DFT results

Q: What does r2SCAN give for Rb2AuInBr4 [P2/m]?
A: The mean electronic relative permittivity is 3.208 and the long-wavelength refractive index (mean over directions) is 1.791.

Q: What does r2SCAN give for Al3BP3As [Pmm2] (+1.5% biaxial strain in the (001) plane, other dimensions held) (remark: doubtful)?
A: The mean electronic relative permittivity is 8.578 and the long-wavelength refractive index (mean over directions) is 2.929.

Task: estimate the LDA result for ordered Ba0.25Sr0.5Ca0.25O [Cmmm].
Answer: mean electronic relative permittivity 4.029 and long-wavelength refractive index (mean over directions) 2.007

Q: What does SG4 give for RbIn4I5 [I4/m]?
A: The mean electronic relative permittivity is 6.038 and the long-wavelength refractive index (mean over directions) is 2.457.

Q: What does r2SCAN+D4 give for Mg2Cd2Zn2SO5 [C2] (remark: doubtful)?
A: The mean electronic relative permittivity is 4.521 and the long-wavelength refractive index (mean over directions) is 2.126.

Q: What does r2SCAN+D4 give for Li2TlGaTe4 [I-4]?
A: The mean electronic relative permittivity is 7.736 and the long-wavelength refractive index (mean over directions) is 2.781.

Task: estimate the r2SCAN result for AgBa2TlI6 [R3] (at the lattice parameters of KBa2TlI6).
Answer: mean electronic relative permittivity 3.439, long-wavelength refractive index (mean over directions) 1.854 and birefringence (extraordinary less ordinary index) -0.019

Q: What does PBEsol give for Rb2CaI3Cl [Immm]?
A: The mean electronic relative permittivity is 3.097 and the long-wavelength refractive index (mean over directions) is 1.760.

Task: estimate the PBEsol result for Li2ZnBrCl3 [Cm].
Answer: mean electronic relative permittivity 2.849 and long-wavelength refractive index (mean over directions) 1.688

Q: What does PBEsol give for PbAl4Sb4S [R3m] (remark: doubtful)?
A: The mean electronic relative permittivity is 11.70 and the long-wavelength refractive index (mean over directions) is 3.420.

Task: estimate the SOGGA result for CsHS [P21/m].
Answer: mean electronic relative permittivity 2.880 and long-wavelength refractive index (mean over directions) 1.697

Q: What does PBEsol give for CsRbPb2STe2 [Cm] (applied [001]–[010] shear of +3.6%) (remark: doubtful)?
A: The mean electronic relative permittivity is 7.083 and the long-wavelength refractive index (mean over directions) is 2.662.

Task: estimate the r2SCAN+D4 result for ordered Sr2AsCl0.5Br0.5 [P2/m] (biaxial ε∥ = +1%, (100) plane).
Answer: mean electronic relative permittivity 5.031 and long-wavelength refractive index (mean over directions) 2.243

Task: estimate the PBEsol result for GaAl2As2Sb [I-4m2] (remark: doubtful).
Answer: mean electronic relative permittivity 12.47, mean lattice thermal conductivity at 300 K 28.36 W/(m K), lattice thermal conductivity across the c axis at 300 K 31.00 W/(m K), mean lattice thermal conductivity at 300 K with a single isotope of each element 28.74 W/(m K) and long-wavelength refractive index (mean over directions) 3.531

Q: What does r2SCAN give for ordered SrS0.25Se0.75 [Pmmm]?
A: The mean electronic relative permittivity is 4.587 and the long-wavelength refractive index (mean over directions) is 2.142.

As measured, BaAl2O4 (P63) has a refractive index of 1.683 (at 589 nm).
Q: What does PBEsol give for BaAl2O4 [C2]?
A: The mean electronic relative permittivity is 3.075 and the long-wavelength refractive index (mean over directions) is 1.754.

In the lab, Sb2O3 (Pccn) shows a refractive index of 2.35 (orthorhombic, at 589 nm).
Task: estimate the r2SCAN result for Sb2O3 [Pccn].
Answer: mean electronic relative permittivity 4.777 and long-wavelength refractive index (mean over directions) 2.186

Q: What does r2SCAN+D3(BJ)-ATM give for Ba3MoO6 [C2/m] (biaxial ε∥ = +0.75%, (001) plane)?
A: The mean electronic relative permittivity is 4.460 and the long-wavelength refractive index (mean over directions) is 2.112.

Task: estimate the PBEsol result for BaPbLu4O8 [Amm2].
Answer: mean electronic relative permittivity 5.011 and long-wavelength refractive index (mean over directions) 2.239

Task: estimate the GAM result for AlVO4 [Cmcm].
Answer: mean electronic relative permittivity 4.041 and long-wavelength refractive index (mean over directions) 2.010

Q: What does r2SCAN give for ordered Rb0.5K0.5Sr0.25Ca0.75Sb [Fmm2]?
A: The mean electronic relative permittivity is 5.438 and the long-wavelength refractive index (mean over directions) is 2.332.

Q: What does PBEsol give for CaSb2TiO6 [R3]?
A: The mean electronic relative permittivity is 5.412, the long-wavelength refractive index (mean over directions) is 2.326 and the birefringence (extraordinary less ordinary index) is -0.206.

Task: estimate the AK13 result for Sr2AuAs [R3m].
Answer: mean electronic relative permittivity 6.816 and long-wavelength refractive index (mean over directions) 2.611

Task: estimate the EV93 result for PbSi5C6 [Pmm2] (remark: doubtful).
Answer: mean electronic relative permittivity 7.995 and long-wavelength refractive index (mean over directions) 2.828